We ran r²SCAN on HSE06 geometries on an arsenic-on-silicon substitution neighboring a magnesium-on-silicon substitution (As_{Si}–Mg_{Si}) in alpha-quartz SiO2 (charge 0, spin 1/2, about C1 symmetry, nucleus: O with 1 Si at 1.61 Å and 1 Mg at 1.87 Å, 2.57 Å from the atom with the most spin) (remark: HSE06, which gave the structure, may spread the hole too far) and found that its oxygen-17 quadrupole coupling constant (QCC) is -5.89 MHz and its site spin magnetisation (Voronoi-cell integration) is 0.386 electrons.
When a vacancy of O in monoclinic ZrO2 (P21/c) (charge -1, spin 1/2, on the O site with 4 Zr at a mean 2.21 Å, about C1 symmetry, nucleus: O with 4 Zr at 2.13 to 2.30 Å, 3.94 Å from the atom with the most spin) is calculated with r²SCAN on HSE06 geometries, the oxygen-17 quadrupole coupling constant (QCC) is -1.31 MHz and the site spin magnetisation (Voronoi-cell integration) is 0.044 electrons.
We ran r²SCAN on HSE06 geometries on a manganese-on-hafnium substitution (Mn_{Hf}) in monoclinic HfO2 (charge 0, spin 3/2, about C1 symmetry, nucleus: O with 1 Mn at 2.05 Å and 3 Hf at 2.16 to 2.27 Å, 2.05 Å from the atom with the most spin) and found that its oxygen-17 quadrupole coupling constant (QCC) is -2.76 MHz and its site spin magnetisation (Voronoi-cell integration) is -0.005 electrons.
We ran PBEsol on HSE06 geometries on Ge on Al's site next to a vacancy of O in alpha-Al2O3 (R-3c) (charge 0, spin 1/2, about C1 symmetry, nucleus: O with 3 Al at 1.84 to 1.97 Å and 1 Ge at 1.95 Å, 1.95 Å from the atom with the most spin) (remark: the sign means little, as η is near 1) and found that its oxygen-17 quadrupole coupling constant (QCC) is 2.18 MHz.
We ran DD-PBE0 on HSE06 geometries on a vacancy on the zirconium sublattice (V_{Zr}) in ZrSiO4 (I4_1/amd, #141) (charge -3, spin 1/2, about Cs symmetry, nucleus: O with 1 Si at 1.63 Å and 2 Zr at 2.13 to 2.32 Å, 2.86 Å from the atom with the most spin, mean of 2 alike) (remark: this charge is never the stable one; the state is in doubt; the sign means little, as η is near 1) and found that its oxygen-17 quadrupole coupling constant (QCC) is 2.93 MHz.
We ran r²SCAN on HSE06 geometries on an aluminum-on-titanium substitution neighboring a vacancy on the oxygen sublattice (Al_{Ti}–V_{O}) in anatase TiO2 (charge +2, spin 1/2, about C1 symmetry, nucleus: O with 3 Ti at 1.92 to 2.00 Å, 2.73 Å from the atom with the most spin) (remark: the defect's images may have set the spin's place) and found that its oxygen-17 quadrupole coupling constant (QCC) is -0.94 MHz and its site spin magnetisation (Voronoi-cell integration) is 0.044 electrons.
We ran r²SCAN on HSE06 geometries on an iron-on-zinc substitution (Fe_{Zn}) in ZnO (charge +1, spin 5/2, about C3v symmetry, nucleus: O with 4 Zn at 1.96 to 1.98 Å, 4.95 Å from the atom with the most spin, mean of 9 alike) and found that its oxygen-17 quadrupole coupling constant (QCC) is -0.31 MHz and its site spin magnetisation (Voronoi-cell integration) is 0.004 electrons.
We ran HSE06 on a manganese-on-gallium substitution (Mn_{Ga}) in β-Ga2O3 (C2/m, #12) (charge 0, spin 2, on the Ga site with 6 O at a mean 2.00 Å, about C1 symmetry, nucleus: O with 2 Ga at 1.81 to 1.90 Å and 1 Mn at 2.07 Å, 2.07 Å from the atom with the most spin) (remark: the sign means little, as η is near 1) and found that its oxygen-17 quadrupole coupling constant (QCC) is -4.44 MHz and its EFG asymmetry (V_xx − V_yy)/V_zz is 0.91.
When a copper-on-hafnium substitution (Cu_{Hf}) in HfZrO4 (Pc, #7) (polar orthorhombic phase, Hf and Zr in alternate (001) planes, charge +2, spin 3/2, about C1 symmetry, nucleus: O with 1 Hf at 2.04 Å, 1 Zr at 2.15 Å and 1 O at 2.31 Å, 2.88 Å from the atom with the most spin) is calculated with r²SCAN on HSE06 geometries (remark: a lower, rearranged state exists), the oxygen-17 quadrupole coupling constant (QCC) is -10.8 MHz and the site spin magnetisation (Voronoi-cell integration) is 0.662 electrons.
When a silver-on-gallium substitution (Ag_{Ga}) in InGaZnO4 (P2/m, #10) (Ga and Zn ordered in rows, charge +1, spin 1/2, about Cs symmetry, nucleus: O with 1 Ag at 1.97 Å and 3 In at 2.23 to 2.37 Å, 3.09 Å from the atom with the most spin) is calculated with r²SCAN on HSE06 geometries, the oxygen-17 quadrupole coupling constant (QCC) is -7.50 MHz and the site spin magnetisation (Voronoi-cell integration) is 0.010 electrons.
When a vacancy on the indium sublattice (V_{In}) in bixbyite In2O3 (charge +2, spin 3/2, on the In site with 6 O at a mean 2.19 Å, about C2 symmetry, nucleus: O with 1 O at 1.31 Å and 1 In at 2.47 Å, 3.51 Å from the atom with the most spin, mean of 2 alike) is calculated with DD-PBE0 on HSE06 geometries (remark: a lower, rearranged state exists; the state is in doubt; the ground state is unsure; the sign means little, as η is near 1), the oxygen-17 quadrupole coupling constant (QCC) is -14.0 MHz.
We ran r²SCAN on HSE06 geometries on interstitial hydrogen neighboring interstitial hydrogen (H_{i}–H_{i}) in zircon-type HfSiO4 (charge -1, spin 1/2, about C2 symmetry, nucleus: O with 1 Si at 1.74 Å and 2 Hf at 2.10 to 2.11 Å, 2.1 Å from the atom with the most spin, mean of 2 alike) (remark: this charge is never the stable one) and found that its oxygen-17 quadrupole coupling constant (QCC) is 2.69 MHz and its site spin magnetisation (Voronoi-cell integration) is 0.029 electrons.
We ran r²SCAN on HSE06 geometries on a vacancy on the oxygen sublattice neighboring a vacancy on the oxygen sublattice (V_{O}–V_{O}) in alpha-quartz GeO2 (charge +1, spin 1/2, about C1 symmetry, nucleus: O with 2 Ge at 1.73 to 1.76 Å, 3.47 Å from the atom with the most spin) (remark: this charge is never the stable one) and found that its oxygen-17 quadrupole coupling constant (QCC) is -7.05 MHz and its site spin magnetisation (Voronoi-cell integration) is 0.048 electrons.
When antisite oxygen on the nitrogen sublattice (O_{N}) in sinoite (Si2N2O) (charge -2, spin 1/2, about C1 symmetry, nucleus: O with 2 Si at 1.60 to 1.66 Å, 1.66 Å from the atom with the most spin) is calculated with r²SCAN on HSE06 geometries (remark: this charge is never the stable one), the oxygen-17 quadrupole coupling constant (QCC) is -4.70 MHz and the site spin magnetisation (Voronoi-cell integration) is 0.034 electrons.